bare Cu(111), In atom (bonded to 3 C, and to 3 Cu of the surface) of intact adsorbed (3-dimethylaminopropyl)dimethylindium, coverage 1.14 per nm² / RPBE ΔSCF on r2SCAN+rVV10 geometries (remark: not checked against measurements; partly dissociated, with a bond stretched by over 18%; at best metastable, as a reacted form is lower) / core-level In 3d5/2 binding-energy shift (relative to In bonded to 3 C and N in gaseous InMe2(dmp), after adding the adsorbate-free surface's work function): -1.37 eV
fluorinated (111) face of bixbyite-structured In$_{2}$O$_{3}$ carrying 3.4 bridging fluorine atoms per square nanometer, surface In atom (bonded to 5 O, and to O of the adsorbate; 1.5 Å below the adsorbate-free surface's top heavy atom) beside reacted acetylacetone (enol) (split into C5H7O2 (on In) and H (on O)), adsorbate coverage of 0.56 per nm² / r2SCAN ΔSCF on r2SCAN+rVV10 geometries (remark: its lab check passed, but had no case like this; other products may be lower) / In 3d5/2 CLS relative to the substrate component: 0.61 eV / ΔBE_initial(In 3d5/2) vs. substrate peak: 0.52 eV / final-state term of ΔE$_{B}$(In 3d5/2) relative to the substrate peak: 0.09 eV
bare (110) face of InAs, surface In atom (bonded to 3 As, and to O of the adsorbate; 0.6 Å below the adsorbate-free surface's top heavy atom; one of 2 alike) beside the adsorbed product of the step MoO2Cl2 → MoO2Cl* + Cl*, adsorbate coverage of 0.64 per nm² / r2SCAN ΔSCF on r2SCAN+rVV10 geometries (remark: its lab check passed, but had no case like this; the product may have lower forms) / In 3d5/2 CLS relative to the substrate component: 0.09 eV / ΔBE_initial(In 3d5/2) vs. substrate peak: -0.12 eV / final-state term of ΔE$_{B}$(In 3d5/2) relative to the substrate peak: 0.21 eV
Si$_{0.5}$Ge$_{0.5}$(100)-(2×1) slab whose dimer atoms each carry one Cl, In atom (in CH3In; bonded to C, and to Cl and Si of the surface) of reacted InMe3 (split into CH3ClIn (with Cl from the slab, on Si) and C2H6 (with no bond to the surface)), adsorbate coverage of 0.82 per nm² / HSE06 ΔSCF on r2SCAN+rVV10 geometries (remark: not checked against measurements; one random arrangement of the alloy; other products may be lower) / BE(In 3d5/2) − BE(In 3d5/2, In bonded to 3 C in gaseous InMe3): -0.17 eV
bare (110) face of InP, surface In atom (bonded to 2 P, and to O of the adsorbate; 0.6 Å below the adsorbate-free surface's top heavy atom) beside reacted RuO4 (split into O3Ru (on In and P) and O (on In and P)), adsorbate coverage of 0.68 per nm² / HSE06 ΔSCF on r2SCAN+rVV10 geometries (remark: its lab check passed, but had no case like this; other products may be lower) / In 3d5/2 CLS relative to the substrate component: 0.87 eV
bare (110) face of In$_{0.5}$Ga$_{0.5}$As, surface In atom (bonded to 3 As, and to N of the adsorbate; 0.4 Å below the adsorbate-free surface's top heavy atom) beside intact adsorbed SiMe2(NMe2)2, adsorbate coverage of 0.69 per nm² / r2SCAN ΔSCF on r2SCAN+rVV10 geometries (remark: its lab check passed, but had no case like this; the alloy is an ordered stand-in) / In 3d5/2 CLS relative to the substrate component: 0.12 eV / ΔBE_initial(In 3d5/2) vs. substrate peak: -0.06 eV / final-state term of ΔE$_{B}$(In 3d5/2) relative to the substrate peak: 0.18 eV
adsorbate-free CoSi$_{2}$(111) cut to expose an intact Si-Co-Si sandwich layer, In atom (bonded to 3 C, and to Co of the surface) of intact adsorbed InMe3, adsorbate coverage of 0.91 per nm² / PBEsol ΔSCF on r2SCAN+rVV10 geometries (remark: not checked against measurements; at best metastable, as a reacted form is lower) / work-function-corrected In 3d5/2 core-level shift relative to In bonded to 3 C in gaseous InMe3 (adsorbate-free surface Φ added): -2.78 eV